Simulation summary

r2SCAN with semicore states gives a Ga atom (bonded to 4 O at 1.83 to 1.98 Å) in non-crystalline InGaZnO4 formed by cooling at 3 kelvin per picosecond (quenched structure 3, no defects) (remark: such values missed their lab check; a learned potential made the glass) a ⁷¹Ga quadrupolar coupling constant C_Q of 23.8 MHz.